Computed values

Crystal; Space group; System; Theory; Density of states within about 0.4 eV of the Fermi level [states/eV per atom]
TiNbWRu; Pmmm; neutral Nb antisite on the Ru site, 32-atom cell; GGA-PBEsol; 0.683
Pt2Au2Cu3; P-1; neutral Pt antisite on the Au site, 28-atom cell; GGA-PBEsol; 0.492
LaAg8Te6; R-3; -; HSE; 0.313
Ta2Ni5; C2/c; neutral interstitial Ta, 28-atom cell; HSE; 0.434
NbCuAl; I4mm; -; r²SCAN+SOC; 0.380
GaSiTe4; I-4; -; HISS; 0.554
Nb2C; P-3m1; Ga substituting for Nb, 1 in 18; HSE; 0.274
PtPd2Ni5Ge8; Pm; -; HSE; 0.225
Mg2Ga9Al; P4/mmm; neutral Ga vacancy (site 1 of 4), 24-atom cell; r²SCAN; 0.359
V8Rh; I4/mmm; neutral Rh antisite on the vanadium site (next to 8 V), 27-atom cell; GGA-PBEsol; 0.970
ordered RuGe0.25Si0.75; P4/mmm; As substitutional on Ge, 1 in 4; r²SCAN+SOC; 0.192
NbW3S3Se5; Pm; N substitutional on S (site 2 of 3), 1 in 6; r²SCAN+SOC; 0.291
SrRuIrGa2; I-4m2; neutral Ru-on-Ir antisite, 25-atom cell; r²SCAN+SOC; 0.789
NbMo7; R-3m; neutral missing Nb atom, 32-atom cell; r²SCAN; 0.572
Y8Pt3PSe4; R-3m; -; GGA-PBEsol; 0.627
Ni6BSi2; P31m; -; HSE12; 0.262